Calculated properties

MnPb2 [I4/mcm], +1.5% shear strain between [110] and [001]
functional: r2SCAN
mean nearest-neighbour (NN) spacing: 2.993 Å
minimum first-shell distance around Pb: 3.001 Å
d_max from Pb to its first coordination shell: 3.836 Å

Mo2Ru3Ni [P3m1], +0.75% shear strain between [11-20] and [1-100]
functional: r2SCAN
mean nearest-neighbour (NN) spacing: 2.630 Å
minimum first-shell distance around Ru: 2.569 Å
d_max from Ru to its first coordination shell: 2.740 Å